With HSE, we obtain for the (11-20) surface of AuSn2Sb (R-3m) (8.4 Å film) a calculated energy band gap of 0.00 eV.
Calculations on a (0001) surface slab of V2Ru (~13 Å thick ({111} of the parent cubic lattice), outermost V replaced by Ta) with GGA-PBEsol yield a calculated energy band gap of 0.00 eV.
With HSEsol, we obtain for the (100) surface of CaHfS3 (Pnma) (10.4 Å film) a calculated energy band gap of 2.62 eV.
With HSE, we obtain for Rh3Pt (P4/mmm) a calculated energy band gap of 0.00 eV.